Mg2ScPd2 [P-3m1]
functional: DFT-PBEsol
formation energy from the elements: -0.60 eV atom⁻¹

NiC$_2$N$_2$S$_2$ [C2/m, #12], point defect C$_{i}$ (q = 0), 42-atom simulation cell, with respect to the elemental phases
functional: r²SCAN+rVV10
E$_{form}$: 2.68 eV